DFT results

r²SCAN+rVV10 run on dimerized Ge(100)-(2×1) surface with one H per dimer atom, after 18.8 O/nm² are adsorbed, reaction O(g) → O(surface), 1.28 nm² surface cell (remark: this method missed its lab check on metals; a rebuilt layer, which a real surface needn't reach) finished: mean reaction energy between zero coverage and this coverage = -5.53 eV